First-principles data

| Compound | Space group | Theory | Remark | Mean electron effective mass [m_e] |
|---|---|---|---|---|
| Ca8SnPbO10 | P4 | r2SCAN | - | 0.79 |
| HfZrTiS6 | Cm | rVV10 | doubtful | 0.78 |
| YAgSnTe3 | P21/m | HISS+SOC | - | 0.26 |
| K2PbSn2Se4 | C2/m | PBEsol | doubtful | 0.26 |
| AsSeCl | P3m1 | HSE06+D3(BJ) | - | 0.27 |
| Pb6S2Te3Se | Cm | r2SCAN | doubtful | 0.18 |
| ScBr2I | C2/m | rVV10 | - | 1.14 |
| Sr2MoW3S12 | C2 | r2SCAN | - | 0.58 |
| HfSn2SiO8 | Immm | WC | - | 0.28 |
| P2WO8 | P-3m1 | r2SCAN+rVV10 | - | 0.68 |
| In2S3 | Pbam | r2SCAN+D3(BJ)-ATM | - | 0.20 |
| Pb4GeTe5 | I4 | PBEsol | - | 0.20 |
| Cd6Zn3HgSe2Te8 | Pm | AK13 | - | 0.17 |
| Ga2BP3 | Cm | LDA | - | 0.31 |
| TlHgInCl6 | P312 | LDA | - | 0.61 |
| Al2Se3 | Cm | PBEsol | doubtful: it relaxed to a cell whose proportions differ from the given one's by over 8% | 0.35 |
| Mg2CdZnTe4 | R3m | mBEEF | - | 0.17 |
| HfSn4S9Se | Cm | r2SCAN+D3(BJ) | doubtful | 0.83 |
| CsYCdBr6 | P312 | vdW-DF-cx | - | 0.65 |
| Tl2MnBr2Cl4 | I4/mmm | PBEsol | - | 0.60 |
| SrCuInSe3 | P21/m | HISS+SOC | - | 0.18 |
| RhAsP | P21/c | rev-vdW-DF2 | doubtful | 1.88 |
| GeC | P42/mnm | HSE12 | - | 0.35 |
| TeSeO4 | Ima2 | MS2 | - | 0.53 |
| SrSn2Te3 | P-3m1 | OFR2 | - | 0.19 |
| Hg3Zn2Te5 | C2 | HSE06 | - | 0.05 |
| Na2LiPSe4 | I-4 | r2SCAN+D3(BJ) | - | 0.75 |
| KBaHgSb | F-43m | PBEsol | - | 0.18 |
| SnO | Pca21 | GLLB-SC | - | 0.50 |
| Li4MgZnCd2As4 | I-42m | rVV10 | - | 0.05 |
| Ge2ZrF8 | C2/m | HSE06 | doubtful | 1.53 |
| BaSr3S4 | P4/mmm | HISS | - | 0.43 |